When HfNiSi [F-43m, #216] (-2.25% biaxial strain parallel to (001)) is calculated with PW91, the lowest optical-branch frequency at the BZ center (negative for an imaginary mode) is 242.7 cm-1.
We ran GGA-PBEsol on Al₂Cu₅Rh [R-3m, #166] (remark: doubtful: it includes the strain energy of another functional's geometry) and found that its enthalpy of formation is -0.24 eV/atom.
We ran PET-OMAD-S (machine-learned potential) on N₅Nb₂VZr₂ [R3m, #160] and found that its C44 is 178.4 GPa.
We ran SevenNet-l3i5 (machine-learned potential) on Co5Cu3 [P-6m2] (+1.2% biaxial strain in the (0001) plane) and found that its strain energy per atom is 3.334 meV per atom and its average of the two in-plane principal stresses (tension taken as positive) is 3.926 GPa.
We ran GGA-PBEsol on Hf₅N₆W [P4/mmm, #123] and found that its enthalpy of formation is -1.65 eV/atom.
When GeMgNP [P3m1, #156] (-1% strain applied along the [11-20] axis) is calculated with PET-OMAD-S+D3(BJ) (machine-learned potential), the volume is 16.1 Å3/atom.
We ran r2SCAN meta-GGA on Al₅Mo₃ [P4/mmm, #123] and found that its average DOS within approximately ±0.2 eV of the Fermi level is 0.609 states/eV per atom.
When perovskite CMgNi₃ is calculated with r2SCAN meta-GGA, the average DOS within approximately ±0.2 eV of the Fermi level is 0.845 states/eV per atom.
We ran GGA-PBEsol on Au₃Cu₄PdSn₄ [Amm2, #38] (-0.75% strain applied along the [100] axis) and found that its volume is 17.3 Å3/atom.
When AgIn [P-6m2, #187] (+0.75% strain applied along the [11-20] axis) is calculated with GGA-PBE, the mean lateral strain ε_lat is -0.242 %.
When PtTe₄V [P2/m, #10] ((100) biaxial strain, ε∥ = +3%, ε⊥ = 0) is calculated with DFT-LDA, the total magnetic moment per atom is 0.27 μ_B/atom.
We ran HSE06@PBE on ordered Hg₀.₂₅Zn₀.₇₅Te [P3m1, #156] and found that its computed direct gap Eg,dir is 1.000 eV.